DFT results

At the SevenNet-0 (machine-learned potential) level, Pb2PtNi in P-3m1 shows a shear modulus (Hill average) of 27.09 GPa, a Young's modulus (Hill average) of 73.95 GPa, an elastic constant C11 of 121.2 GPa, an elastic constant C12 of 74.78 GPa, an elastic constant C13 of 74.32 GPa and an elastic constant C33 of 132.4 GPa.

At the MACE-MPA-0 (machine-learned potential) level, ZnMg4S2TeSe2 in Cm shows a shear modulus (Hill average) of 17.91 GPa, a Young's modulus (Hill average) of 47.57 GPa, a highest zone-centre vibration of the computed cell of 338.5 cm⁻¹, an energy of mixing from Mg4ZnS2Se3 and Mg4ZnS2Te3 in the Imm2 structure of 16.14 meV/atom, a Poisson's ratio (Hill average) of 0.328 and a longitudinal speed of sound in a polycrystal of 4.640 km/s.

At the PET-OMat-S (machine-learned potential) level, NiIr4 in R-3m shows a shear modulus (Hill average) of 179.4 GPa, a Young's modulus (Hill average) of 449.2 GPa, an elastic constant C11 of 580.2 GPa, an elastic constant C12 of 180.9 GPa, an elastic constant C13 of 160.0 GPa and an elastic constant C33 of 559.0 GPa.

At the DFT-PBEsol level, ZnAg2O2 in Ibam shows a shear modulus (Hill average) of 12.71 GPa, a Young's modulus (Hill average) of 34.92 GPa, a Poisson's ratio (Hill average) of 0.373, a longitudinal speed of sound in a polycrystal of 3.226 km/s and a transverse speed of sound in a polycrystal of 1.451 km/s.

According to PET-OMAD-S (machine-learned potential), Ag3Ga in P-6m2 has a shear modulus (Hill average) of 22.12 GPa, a Young's modulus (Hill average) of 61.90 GPa, an elastic constant C11 of 130.1 GPa, an elastic constant C12 of 96.62 GPa, an elastic constant C13 of 81.23 GPa and an elastic constant C33 of 144.0 GPa.

According to PET-MAD-S 1.6 (machine-learned potential), In4Ag2Zr in P4/mmm has a shear modulus (Hill average) of 29.06 GPa, a Young's modulus (Hill average) of 76.45 GPa, an elastic constant C11 of 111.0 GPa, an elastic constant C12 of 48.80 GPa, an elastic constant C13 of 46.80 GPa and an elastic constant C33 of 113.7 GPa.

According to PET-MAD-S 1.6 (machine-learned potential), Sn2InPtBa in Imm2 has a shear modulus (Hill average) of 29.99 GPa, a Young's modulus (Hill average) of 77.66 GPa, a Poisson's ratio (Hill average) of 0.295, a longitudinal speed of sound in a polycrystal of 3.497 km/s, a transverse speed of sound in a polycrystal of 1.887 km/s and an elastic Debye temperature of 209.0 K.

According to DFT-PBEsol, NiCs2F5 in P4/mmm has a shear modulus (Hill average) of 14.48 GPa, a Young's modulus (Hill average) of 36.54 GPa, a highest zone-centre vibration of the computed cell of 573.0 cm⁻¹, a largest spin moment on one atom of 0.591 μB, a Poisson's ratio (Hill average) of 0.261 and a longitudinal speed of sound in a polycrystal of 3.239 km/s.

At the PET-OMAD-S+D3(BJ) (machine-learned potential) level, CsKNa2Se2 in P4mm shows a shear modulus (Hill average) of 10.63 GPa, a Young's modulus (Hill average) of 27.78 GPa, an elastic constant C11 of 41.45 GPa, an elastic constant C12 of 9.98 GPa, an elastic constant C13 of 19.39 GPa and an elastic constant C33 of 35.32 GPa.

At the MACE-MPA-0 (machine-learned potential) level, Mg2In2I3BrCl2 in Fmmm shows a shear modulus (Hill average) of 12.44 GPa, a Young's modulus (Hill average) of 32.19 GPa, a highest zone-centre vibration of the computed cell of 331.4 cm⁻¹, a Poisson's ratio (Hill average) of 0.294, a longitudinal speed of sound in a polycrystal of 3.199 km/s and a transverse speed of sound in a polycrystal of 1.727 km/s.

According to DFT-PBEsol, GaRhS in Pmn2_1 has a shear modulus (Hill average) of 71.04 GPa, a Young's modulus (Hill average) of 181.1 GPa, a Poisson's ratio (Hill average) of 0.275, a longitudinal speed of sound in a polycrystal of 5.643 km/s and a transverse speed of sound in a polycrystal of 3.145 km/s.

At the DFT-PBEsol level, Ga5Sb3Te3 in Pmm2 shows a shear modulus (Hill average) of 20.95 GPa, a Young's modulus (Hill average) of 52.63 GPa, a Poisson's ratio (Hill average) of 0.257, a longitudinal speed of sound in a polycrystal of 3.393 km/s, a transverse speed of sound in a polycrystal of 1.942 km/s and an elastic Debye temperature of 207.2 K.

According to EAM (force field), Cu5Mg in P-62m has a shear modulus (Hill average) of 19.62 GPa, a Young's modulus (Hill average) of 55.37 GPa, an elastic constant C11 of 107.2 GPa, an elastic constant C12 of 88.55 GPa, an elastic constant C13 of 94.50 GPa and an elastic constant C33 of 215.7 GPa.

According to PET-OMAD-S (machine-learned potential), Sn2ZrSc3 in P-4m2 has a shear modulus (Hill average) of 39.05 GPa, a Young's modulus (Hill average) of 99.33 GPa, an elastic constant C11 of 104.7 GPa, an elastic constant C12 of 62.59 GPa, an elastic constant C13 of 37.86 GPa and an elastic constant C33 of 171.7 GPa.

According to MACE-MPA-0 (machine-learned potential), In4CuRh3 in P4/mmm has a shear modulus (Hill average) of 30.93 GPa, a Young's modulus (Hill average) of 85.56 GPa, an elastic constant C11 of 133.8 GPa, an elastic constant C12 of 117.6 GPa, an elastic constant C13 of 110.5 GPa and an elastic constant C33 of 155.4 GPa.

According to DFT-PBEsol, Hg4Se3Te in Pmm2 has a shear modulus (Hill average) of 13.96 GPa, a Young's modulus (Hill average) of 38.22 GPa, a Poisson's ratio (Hill average) of 0.369, a longitudinal speed of sound in a polycrystal of 2.895 km/s, a transverse speed of sound in a polycrystal of 1.319 km/s and an elastic Debye temperature of 142.2 K.